{"formula": "hexagonal Ag₂P₃O₉", "sg": "P6₃/mcm, No. 193", "xc": "r2SCAN meta-GGA", "largest atomic moment [μB]": 0.29, "magnetisation [T]": 0.06, "size of the spin polarisation at Fermi level [%]": 96, "lead of parallel spins over the best other order [meV per magnetic atom]": 13}
{"formula": "triclinic SrBi₆V₄O₂₀", "sg": "P-1, No. 2", "case": "element: O, u: V 3", "xc": "r2SCAN+U with 3 eV on V", "energy of a vacancy of O in a face [eV]": 2.98}
{"formula": "Ti7OsS24", "sg": "Cm", "xc": "r2SCAN+rVV10", "volume [Å³/atom]": 18.7}
{"formula": "monoclinic InGa₂As₃", "sg": "Cc, No. 9", "xc": "r2SCAN meta-GGA", "density [g/cm³]": 5.41, "energy above competing phases [meV/atom]": 12, "cohesive energy [eV/atom]": 3.20}
{"formula": "cubic ordered Ba₀.₅Sr₀.₅TiO₃", "sg": "Fm-3m, No. 225", "xc": "r2SCAN meta-GGA", "density [g/cm³]": 5.57, "energy above competing phases [meV/atom]": 14}
{"formula": "MnRh2O4", "sg": "Fd-3m", "case": "(211) surface", "xc": "r2SCAN+U+rVV10", "remark": "may be polar", "surface energy [J/m2]": 2.00}
{"formula": "monoclinic Ce₂Cu₂Zn", "sg": "C2/m, No. 12", "case": "(110) facet", "xc": "r2SCAN meta-GGA", "work function [eV]": 2.80}
{"formula": "Ti3Cd3O", "sg": "Fd-3m", "case": "(110) surface", "xc": "r2SCAN+rVV10", "surface energy [J/m2]": 1.27}
{"formula": "tetragonal LiSc₄Pt₃", "sg": "I4/mmm, No. 139", "xc": "r2SCAN meta-GGA", "shear modulus [GPa]": 47, "Young's modulus [GPa]": 123}
{"formula": "Ca23Hf4MoO32", "sg": "Cmmm", "xc": "r2SCAN meta-GGA", "bulk modulus [GPa]": 111}
{"formula": "Ag8Hg7MoSb8Se16", "sg": "P1", "xc": "r2SCAN+rVV10", "bulk modulus [GPa]": 23}
{"formula": "Be2TeSe", "sg": "I-42d", "xc": "r2SCAN meta-GGA", "formation energy [eV/atom]": -0.67}
{"formula": "triclinic Gd₃Y₁₃O₂₄", "sg": "P1, No. 1", "case": "(-311) facet", "xc": "r2SCAN meta-GGA", "surface energy [J/m2]": 1.07}
{"formula": "Zr5CuBi3", "sg": "P63/mcm", "case": "(10-10) surface", "xc": "BEEF-vdW, on RPBE's structures", "adsorption energy of H by BEEF-vdW [eV]": -0.95}
{"formula": "monoclinic BiSc₆Se₃", "sg": "P2₁/m, No. 11", "xc": "r2SCAN meta-GGA", "formation energy [eV/atom]": -1.20}
{"formula": "tetragonal Ga₂SnTe", "sg": "I-42d, No. 122", "case": "(110) facet", "xc": "the study of adsorption in HSE06 (starting from r2SCAN+rVV10's structures)", "adsorption energy of O by HSE06 [eV]": 0.35, "adsorption energy of S by HSE06 [eV]": -0.46, "adsorption energy of O less that of S by HSE06 [eV]": 0.80}